{"compound": "Ag4Cu5", "space_group": "P-1", "system": "(001) slab, 11.6 Å film", "method": "HSE06", "calculated Eg [eV]": 0.0}
{"compound": "AgTa8", "space_group": "I4/mmm", "system": "(110) slab, 13.6 Å film", "method": "r2SCAN", "surface formation energy [J/m²]": 2.9}
{"compound": "Co6CuTi5", "space_group": "Immm", "method": "vdW-DF-cx", "electronic density of states near the Fermi level (within about 0.4 eV) [states/eV per atom]": 0.889}
{"compound": "Li6S2Se", "space_group": "I4/mmm", "system": "(101) slab, 7.9 Å film", "method": "r2SCAN", "EA [eV]": 1.3}
{"compound": "BrCuO2Sr2", "space_group": "R-3m", "system": "(11-20) slab, 8.0 Å film", "method": "HSE06", "surface formation energy [J/m²]": 0.6}
{"compound": "FeLiO6Pb2", "space_group": "C2/c", "system": "(001) slab, 8.5 Å film", "method": "HSE06", "remark": "not the ground state", "electronic density of states near the Fermi level (within about 0.2 eV) [states/eV per atom]": 0.137, "spin polarization near EF [%]": 100, "largest local magnetic moment (spin contribution) [Bohr magnetons]": 3.347}
{"compound": "Cu4Al3", "space_group": "R3", "method": "EAM (force field)", "V/N [Å³ per atom]": 14}
{"compound": "Al3InP4", "space_group": "R3m", "system": "neutral aluminum monovacancy (V(Al)) (site 1 of 3), 32-atom cell", "method": "LAK", "remark": "doubtful: the moment doesn't fit the electron count, so bands are partly filled on this k-mesh", "total spin magnetic moment of the cell [Bohr magnetons]": 1.444, "largest local magnetic moment (spin contribution) [Bohr magnetons]": 0.223}
{"compound": "A15 Nb3Ge", "space_group": "Pm-3n", "system": "Fe substituting for Ge, 1 in 8", "method": "AM05", "remark": "doubtful: it includes the strain energy of another functional's geometry", "substitution energy [eV]": 1.2}
{"compound": "B2Mn2Zr", "space_group": "I4/mmm", "system": "(100) slab, 6.7 Å film", "method": "SevenNet-0 (machine-learned potential)", "surface formation energy [J/m²]": 2.7}
{"compound": "AlBaGa", "space_group": "P-6m2", "system": "(11-20) slab, 17.7 Å film", "method": "r2SCAN", "vacuum work function [eV]": 3.2}
{"compound": "MgO4Ti2", "space_group": "R3m", "system": "selenium substitutional on oxygen (Se(O)) (site 4 of 4), 1 in 16", "method": "r2SCAN+D3(BJ)", "remark": "doubtful: it includes the strain energy of another functional's geometry", "substitution energy [eV]": 5.2}
{"compound": "Al8PAs5Sb2", "space_group": "Pm", "system": "neutral Sb-on-As antisite (site 4 of 5), 48-atom cell, from the pure elements", "method": "r2SCAN", "E_form [eV]": 0.9}
{"compound": "HfS2SnTe2", "space_group": "Cm", "system": "antimony substitutional on tellurium (Sb(Te)) (site 3 of 3), 1 in 12", "method": "r2SCAN", "lattice parameter along the a axis [angstrom]": 13.59, "length of lattice vector b [angstrom]": 7.582, "lattice parameter c [angstrom]": 7.880, "average bond length at the dopant site (3 nearest neighbors) [angstrom]": 3.022, "change in average atomic volume [%]": 2.326}
{"compound": "IrCoCuAl", "system": "(110) film, about 8 Å thick, with Ru for the outermost Al", "method": "LDA", "magnetic moment per atom [μ_B/atom]": 0.4}
{"compound": "CdKSnTe4Tl", "space_group": "I222", "method": "MACE-MPA-0 (machine-learned potential)", "formation enthalpy [eV/atom]": -0.5}